Calculated properties

[r2SCAN+rVV10] manganese zirconium nitride (MnZr3N5) in C2/m, No. 12: density = 6.39 g/cm³, energy above competing phases = 35 meV/atom, cohesive energy = 6.61 eV/atom, states at Fermi level = 0.09 per eV per atom
[r2SCAN+rVV10] B6S in R-3m, No. 166: density = 2.60 g/cm³, energy above competing phases = 34 meV/atom, cohesive energy = 6.12 eV/atom
[r2SCAN+rVV10] aluminum selenide (Al2Se3) in P2/m, No. 10: density = 3.39 g/cm³, cohesive energy = 4.05 eV/atom [lab value: Al2Se3 (phase not stated): cohesive energy 3.93 eV per atom (heats of formation); Al2Se3 (α): density 3.91 g/cm³]
[r²SCAN] iron indium silicide (FeIn2Si) in P42/mnm, No. 136: density = 6.73 g/cm³, energy above competing phases = 294 meV/atom, cohesive energy = 3.38 eV/atom, states at Fermi level = 0.53 per eV per atom
[r²SCAN] intermetallic Li15Au in P-6m2, No. 187: density = 1.64 g/cm³, energy above competing phases = 20 meV/atom, cohesive energy = 1.77 eV/atom, states at Fermi level = 0.39 per eV per atom
[r²SCAN] yttrium iridium boride (YIrB) in I41md, No. 109: density = 9.89 g/cm³, energy above competing phases = 89 meV/atom, cohesive energy = 6.55 eV/atom, states at Fermi level = 0.58 per eV per atom
[r²SCAN] lithium barium iodide (Li2BaI4) in I422, No. 97: density = 4.17 g/cm³, energy above competing phases = 36 meV/atom, cohesive energy = 3.11 eV/atom
[r²SCAN] NaRuO3 in R-3: density = 4.66 g/cm³, energy above competing phases = -23 meV/atom, cohesive energy = 4.59 eV/atom
[r2SCAN+rVV10] nickel platinum sulfide (NiPtS2) in Pm, No. 6: density = 8.10 g/cm³, energy above competing phases = 33 meV/atom, cohesive energy = 4.78 eV/atom, states at Fermi level = 0.13 per eV per atom
[r2SCAN+U] NaMg5Ni2O8 in Immm: density = 4.33 g/cm³, energy above competing phases = 23 meV/atom
[r²SCAN] sodium copper mercury oxide (Na4CuHgO3) in P4/mmm, No. 123: density = 5.03 g/cm³, energy above competing phases = 79 meV/atom, cohesive energy = 2.99 eV/atom, states at Fermi level = 0.23 per eV per atom
[r²SCAN] Mn3FeGe3 in P-31m: density = 7.05 g/cm³, energy above competing phases = 110 meV/atom, cohesive energy = 3.76 eV/atom, states at Fermi level = 0.50 per eV per atom
[r²SCAN] intermetallic LaCo2Al in Pmmn, No. 59: density = 5.95 g/cm³, cohesive energy = 4.44 eV/atom, states at Fermi level = 0.538 per eV per atom
[r²SCAN] WIr3Si4 in Pmc21: density = 12.63 g/cm³, energy above competing phases = 92 meV/atom, cohesive energy = 6.53 eV/atom, states at Fermi level = 0.44 per eV per atom
[r²SCAN] scandium manganese rhodium silicide (Sc4MnRh6Si6) in Im-3m, No. 229: density = 6.47 g/cm³, energy above competing phases = 52 meV/atom, cohesive energy = 5.72 eV/atom, states at Fermi level = 0.42 per eV per atom
[r²SCAN] Zn2Mg2SiN4 in Pbca, No. 61: density = 4.14 g/cm³, energy above competing phases = 50 meV/atom, cohesive energy = 4.11 eV/atom
[r2SCAN+rVV10] VCu2Bi in Pmm2: density = 9.46 g/cm³, energy above competing phases = 35 meV/atom, cohesive energy = 3.92 eV/atom, states at Fermi level = 0.38 per eV per atom
[r2SCAN+rVV10] AlInSe2S in Cc, No. 9: density = 4.27 g/cm³, cohesive energy = 3.85 eV/atom
[r²SCAN] ScMn2BiSrO3 in I4mm, No. 107: density = 6.14 g/cm³, energy above competing phases = 109 meV/atom, cohesive energy = 5.00 eV/atom
[r²SCAN] intermetallic Li3ScNi2 in Pm, No. 6: density = 3.24 g/cm³, energy above competing phases = 108 meV/atom, cohesive energy = 3.15 eV/atom, states at Fermi level = 0.59 per eV per atom
[r²SCAN] Be3SiB2 in Pn-3m, No. 224: density = 2.49 g/cm³, cohesive energy = 4.76 eV/atom, states at Fermi level = 0.055 per eV per atom
[r²SCAN] zirconium silver silicide (ZrAg3Si) in C2/m, No. 12: density = 8.41 g/cm³, energy above competing phases = 25 meV/atom, cohesive energy = 4.16 eV/atom, states at Fermi level = 0.27 per eV per atom
[r²SCAN] Ba2La4Nb2O13 in P-1: density = 6.25 g/cm³, cohesive energy = 6.73 eV/atom
[r2SCAN+rVV10] Zn2OTe in Cm, No. 8: density = 5.43 g/cm³, energy above competing phases = 162 meV/atom, cohesive energy = 3.12 eV/atom
[r2SCAN+rVV10] hafnium selenide (HfSe) in Pnma, No. 62: density = 10.92 g/cm³, energy above competing phases = 106 meV/atom, cohesive energy = 5.96 eV/atom, states at Fermi level = 0.28 per eV per atom
[r²SCAN] NbSn in Immm, no spin: density = 8.58 g/cm³, cohesive energy = 4.91 eV/atom, states at Fermi level = 0.602 per eV per atom
[r2SCAN+U] nickel zirconium oxide (Ni3ZrO5) in P21/c, No. 14: density = 6.34 g/cm³
[r²SCAN] intermetallic BaLaIn4 in Pmma, No. 51: density = 6.63 g/cm³, energy above competing phases = 47 meV/atom, cohesive energy = 3.21 eV/atom, states at Fermi level = 0.65 per eV per atom
[r²SCAN] Zn4MoN4 in R-3m: density = 6.61 g/cm³, energy above competing phases = 342 meV/atom, cohesive energy = 3.38 eV/atom, states at Fermi level = 0.21 per eV per atom
[r²SCAN] intermetallic Ca4SnBi4 in P-43n, No. 218: density = 5.98 g/cm³, energy above competing phases = 71 meV/atom, cohesive energy = 3.07 eV/atom
[r²SCAN] cobalt rhodium silicide (Co3RhSi2) in R-3m, No. 166: density = 7.86 g/cm³, energy above competing phases = 69 meV/atom, cohesive energy = 5.21 eV/atom, states at Fermi level = 0.56 per eV per atom
[r2SCAN+rVV10] titanium tin oxide (Ti2SnO6) in P63/mcm, No. 193: density = 5.24 g/cm³, energy above competing phases = 147 meV/atom, cohesive energy = 6.13 eV/atom